1. clean TiN(100), HfCl4 adsorbed on a full inhibitor layer of bis(dimethylamino)dimethylsilane (bound by SiMe2(NMe2)2 → SiC4H12N* + C2H6N*; 1.1 per nm²), lateral cell area 1.78 nm², under 10 Pa of gas: transition-state theory on r²SCAN+rVV10 (remark: not checked against measurements; its electronic state is in doubt; with estimated vibrations) log10 of the equilibrium fractional coverage by the intact molecule, ignoring reactions (250 °C) 0.0
2. a-Al2O3 with a surface OH coverage of 7.2 per nm², tricarbonyl(trimethylenemethane)ruthenium adsorbed on a full inhibitor layer of aniline (bound by aniline + OH* → C6H6N* + H2O; 4.5 per nm²), lateral cell area 1.11 nm², under 10 Pa of gas: transition-state theory on HSE06-D3(BJ)//r²SCAN+rVV10 (remark: not checked against measurements; one patch of a glass that a learned potential made; the slab has a lower form; with estimated vibrations) log10 of the equilibrium fractional coverage by the intact molecule, ignoring reactions (250 °C) -9.6
3. bare W(110), HfCl4 adsorbed on a full inhibitor layer of acetic acid (bound by AcOH → C2H3O2* + ½ H2; 7.4 per nm²), 1.48 nm² cell, gas at 10 Pa: transition-state theory on r²SCAN+rVV10 (remark: not checked against measurements; with estimated vibrations) log10 of the equilibrium fractional coverage by the intact molecule, ignoring reactions (250 °C) -4.9
4. bare Mo(110), butanoic acid adsorbed, 1.12 nm² cell, gas at 10 Pa: transition-state theory on r²SCAN+rVV10 log10 of the equilibrium fractional coverage by the intact molecule, ignoring reactions (250 °C) 0.0